Simulation summary

crystal, system, theory, remark, result
otherwise H-terminated Si(110), "band of the As-H stretch of AsH2 bonded to Ge (one mode per cell) at the reacting site after the step AsH3(g) → AsH2* + H* (at two bonded surface atoms (bare Ge and bare Ge)), 1.3 nm² surface cell", rev-vdW-DF2, not checked against measurements; the product may have lower forms, surface-normal component of the infrared intensity per cell 0.0 km/mol
bare Ir(111) surface, "band of the rock of CH2 bonded to C and Zn (mixed with the rock of CH3 bonded to C; one mode per cell) at the reacting site after the step ZnEt2 → ZnEt* + Et*, 1.0 nm² surface cell", rev-vdW-DF2, not checked against measurements; the product may have lower forms, surface-normal component of the infrared intensity per cell 0.2 km/mol
bare Ru(0001) surface, "band of the antisymmetric deformation of CH3 bonded to N (mixed with the umbrella of CH3 bonded to N; the lower in wavenumber of 2 such; 4 modes per cell) at the reacting site after the step Ta(NMe2)5 → Ta(NMe2)4* + NMe2*, 1.0 nm² surface cell", rev-vdW-DF2, not checked against measurements; the product may have lower forms, surface-normal component of the infrared intensity per cell 0.2 km/mol
bare W(110) surface, "band of the symmetric C-H stretch of CH3 bonded to Si (one mode per cell) at the reacting site after the step SiMe3(NMe2) → SiMe3* + NMe2*, 1.1 nm² surface cell", r2SCAN+rVV10, not checked against measurements; the product may have lower forms, surface-normal component of the infrared intensity per cell 13 km/mol
m-HfO2(-111) surface without adsorbates, "band of the symmetric Si-C stretch of CH3 bonded to Si (one mode per cell) at the reacting site after the step SiMe2(NMe2)2 → SiMe2(NMe2)* + NMe2*, 1.3 nm² surface cell", rev-vdW-DF2, not checked against measurements; the product may have lower forms, surface-normal component of the infrared intensity per cell 0.8 km/mol
GaAs(110) with all Ga on-top sites singly occupied by OH and all As on-top sites by H, "band of the antisymmetric C-H stretch of CH3 bonded to Si (6 modes per cell) at the reacting site after the step O-H* + SiMe3(NMe2) → O-SiMe3* + HNMe2, 1.4 nm² surface cell", PBEsol, not checked against measurements; the product may have lower forms, surface-normal component of the infrared intensity per cell 17 km/mol
Q³ α-cristobalite SiO2(101) surface (4.9 SiOH nm⁻²), "band of the Si-O stretch of OH bonded to Si (the higher in wavenumber of 2 such; one mode per cell) at the reacting site after the step O-H* + HfCp(NMe2)3 → O-Hf(C5H5)(NMe2)2* + HNMe2, 1.6 nm² surface cell", rev-vdW-DF2, not checked against measurements; the product may have lower forms, surface-normal component of the infrared intensity per cell 64 km/mol
AlN(10-10) with all Al on-top sites singly occupied by NH2 and all N on-top sites by H, "band of the scissor of NH2 bonded to Al and Hf (one mode per cell) at the reacting site before the step N-H* + N-Hf(NH2)3* → (N)2Hf(NH2)2* + NH3 (earlier: HfCl4 binds at N-H and loses Cl as HCl, then NH3 replaces the grafted group's Cl with NH2, releasing HCl (three times)), 0.9 nm² surface cell", PBEsol, not checked against measurements; another conformer than in r2SCAN+rVV10, surface-normal component of the infrared intensity per cell 0.3 km/mol
β-Si3N4(0001) with 6.0 NH2 and 6.0 NH per nm², "band of the scissor of NH2 bonded to Si (one mode per cell) at the reacting site after the step N-HfCl3* + N2H4 → N-HfCl2(NHNH2)* + HCl (earlier: HfCl4 binds at N-H and loses Cl as HCl), 1.5 nm² cell", rev-vdW-DF2, not checked against measurements; the product may have lower forms, surface-normal component of the infrared intensity per cell 15 km/mol
hydroxylated α-Al2O3(0001) surface with 15.3 bridging OH groups per nm², "band of the O-H stretch of hydrogen-bonded OH bonded to two Al (the lower in wavenumber of 2 such; 3 modes per cell) at the reacting site before the step O-SiMe3* + ZnEt2 → O-ZnEt* + SiMe3Et (earlier: SiMe3(NMe2) binds at O-H and loses NMe2 as HNMe2), 1.4 nm² surface cell", PBEsol, "not checked against measurements; rough, from few k-points", in-plane infrared intensity I_x + I_y per cell 2000 km/mol
bare Co(0001) surface, "band of the bend of CH bonded to two C and Co (mixed with the bend of CH bonded to two C; the 2nd highest in wavenumber of 3 such; 2 modes per cell) at the reacting site after the step aniline → NHPh* + H* (aniline dissociates at a bond to H), 0.8 nm² surface cell", PBEsol, not checked against measurements; the product may have lower forms, surface-normal component of the infrared intensity per cell 0.1 km/mol
(2×1)-reconstructed Si0.5Ge0.5(100) surface with each dimer atom capped by a single H, "band of the Ge-H stretch of GeH bonded to Ge and two Si (one mode per cell) at the reacting site after the step Si-H* + Hf(NEtMe)4 → Si-Hf(NEtMe)3* + HNEtMe, 1.2 nm² surface cell", r2SCAN+rVV10, not checked against measurements; one random arrangement of the alloy; the product may have lower forms, surface-normal component of the infrared intensity per cell 23 km/mol
amorphous InGaZnO4 surface carrying 6.9 × 10¹⁴ OH/cm², "band of the skeletal bend at C bonded to three C and N (mixed with the skeletal bend at SiH2 bonded to N and O; the 3rd highest in wavenumber of 3 such; one mode per cell) at the reacting site before the step O-H* + O-SiH2(NHtBu)* → (O)2SiH2* + tBuNH2 (earlier: SiH2(NHtBu)2 binds at O-H and loses NHtBu as tBuNH2), 1.2 nm² surface cell", r2SCAN+rVV10, "not checked against measurements; one small patch, and a learned potential made the glass", surface-normal component of the infrared intensity per cell 0.0 km/mol
"Ge(100)-(2×1), with one H on each dimer atom", "band of the umbrella of CH3 bonded to Si (3 modes per cell) at the reacting site after the step Ge-H* + SiMe3(NMe2) → Ge-SiMe3* + HNMe2, 1.3 nm² cell", r2SCAN+rVV10, not checked against measurements; the product may have lower forms, surface-normal component of the infrared intensity per cell 6.2 km/mol
2×1 reconstruction of clean Si0.75Ge0.25(001), "band of the rock of SiH2 bonded to two Si (mixed with the wag of H bonded to two Si; motion of the slab's own bonds; the higher in wavenumber of 2 such; one mode per cell) at the reacting site after the step Si2H6(g) → Si2H5* + H* (at the two atoms of one dimer (bare Si and bare Si)), 2.4 nm² surface cell", PBEsol, not checked against measurements; the product may have lower forms, surface-normal component of the infrared intensity per cell 1.5 km/mol
hydroxylated m-ZrO2(001) surface at a bridging OH coverage of 7.5 nm⁻², "band of the symmetric C-H stretch of CH3 bonded to Si (3 modes per cell) at the reacting site after the step O-H* + SiMe3(NMe2) → O-SiMe3* + HNMe2, 1.1 nm² surface cell", r2SCAN+rVV10, not checked against measurements; the product may have lower forms, surface-normal component of the infrared intensity per cell 1.4 km/mol
bare Pt(111), "band of the Mo-Cl stretch of Cl bonded to Mo (one mode per cell) at the reacting site after the step MoO2Cl2 → MoO2Cl* + Cl*, 1.1 nm² cell", rev-vdW-DF2, not checked against measurements; the product may have lower forms, surface-normal component of the infrared intensity per cell 18 km/mol